DFT results

Formula; Symmetry; System; Theory; Remark; Result
Hg1 Mg3 Se4; #215; -; DFT (PBEsol); -; "orientationally averaged effective hole mass (harmonic average) 0.351 mₑ; Voigt–Reuss–Hill shear modulus 14.67 GPa; Hill Young's modulus EH 39.97 GPa; c11 59.47 GPa; c12 42.98 GPa"
Al1 In2 N1 Sb2; #156; at 4 GPa; DFT-LDA; -; mean atomic volume 23.5 A^3/atom
Ba2LuPO6; Fm-3m; -; optPBE-vdW; -; computed electronic band gap 4.13 eV
Ba1 Sr3 Zn2; #99; -; DFT (PBEsol); without LO-TO splitting; highest-frequency Γ mode without LO–TO splitting 115 cm-1
Au1 Ga1 Zr1; #186; -; PET-OMat-S (machine-learned potential); without LO-TO splitting; highest-frequency Γ mode without LO–TO splitting 203 cm-1
Al2 Ru7; #164; -; PET-OMat-S (machine-learned potential); -; heat of formation -0.02 eV/atom
Ni2 Sn1 Zr2; #65; -; DFT (r2SCAN); without LO-TO splitting; highest-frequency Γ mode without LO–TO splitting 251 cm-1
Co1 Sb1 Sn1; #216; -; PET-OMat-S (machine-learned potential); -; K0 87 GPa